With optB88-vdW//rev-vdW-DF2, we obtain for the Pt(CH2CHCH2)2 + H → Pt(CH2CHCH2) + CH3CHCH2 reaction with all species adsorbed on Pt(111) (remark: the same calculation in rev-vdW-DF2 missed its lab check; the saddle is only one stage's, and another may be higher; DFT didn't follow the whole path) an activation barrier from the separately adsorbed reactants of 1.02 eV.

With r2SCAN+rVV10//rev-vdW-DF2, we obtain for the reaction Rh(cod)(Cp)* + O* → Rh(Cp)* + cyclo[CH(O)CH2CH2CHCHCH2CH2CH]* on Rh(100) (cod: 1,5-cyclooctadiene) (remark: the same calculation in rev-vdW-DF2 missed its lab check; the path may rise further; the barrier may be too low, as DFT didn't follow the whole path; only an estimate, as no saddle converged) an activation barrier from the separately adsorbed reactants of 2.37 eV.